amorphous InGaZnO4, O atom (of a hydroxyl; neighbours Ga at 2.15 Å (which has 3 O), In at 2.30 Å (5 O), In at 2.40 Å (6 O); H at 0.973 Å; 0.97 Å from the defect) at interstitial H (charge -1; as a hydroxyl; nearest metals In at 2.5 Å, Ga at 2.6 Å, Ga at 2.7 Å, In at 2.8 Å and Ga at 2.9 Å)
functional: LAK ΔSCF on r²SCAN geometries
remark: a learned potential made the glass; metals trap two of the electrons, and in HSE06 such forms are almost never as stable as charge +1; without the cell's charged background, about 0.2 eV higher per unit of positive charge
core-electron binding energy shift ΔCEBE of O 1s from the O mean in the defect-free film: 1.78 eV